Formula	Case	Theory	Remark	Result
otherwise H-passivated (110) surface of Ge	cell's unreacted Ge-H bonds (9, held in place) around the step SiH4(g) → SiH3* + H* (at two bonded surface atoms (bare Ge and bare Ge)), in-plane cell area of 1.4 nm²	PBEsol Born charges	not checked against measurements; the product may have lower forms; rough, from few k-points	total IR int. of their str. modes (after step, out-of-plane E-field) 115 km/mol
Si(100)-(2×1), with one H on each dimer atom	cell's unreacted Si-H bonds (6, held in place) around the step Si-H* + HfCp(NMe2)3 → Si-Hf(C5H5)(NMe2)2* + HNMe2, 1.2 nm² cell	PBEsol Born charges	not checked against measurements; the product may have lower forms; rough, from few k-points	total IR int. of their str. modes (after step, out-of-plane E-field) 58 km/mol
hydroxylated α-Al2O3(0001), with 15.3 bridging OH per nm²	cell's unreacted O-H bonds (12, held in place) around the step O-H* + O-MoF5* → (O)2MoF4* + HF (earlier: MoF6 binds at O-H and loses F as HF), 1.4 nm² cell	PBEsol Born charges	not checked against measurements; rough, from few k-points	combined infrared band strength of their stretches prior to the step, for polarisation normal to the surface 76 km/mol
amorphous SiO2 with 4.1 OH per nm²	cell's unreacted O-H bonds (4, held in place) around the step O-H* + Si2Cl6 → O-Si(SiCl3)Cl2* + HCl (SiCl3 = trichlorosilyl), 1.5 nm² cell	PBEsol Born charges	not checked against measurements; one small patch, and a learned potential made the glass; the product may have lower forms; rough, from few k-points	total IR int. of their str. modes (after step, out-of-plane E-field) 39 km/mol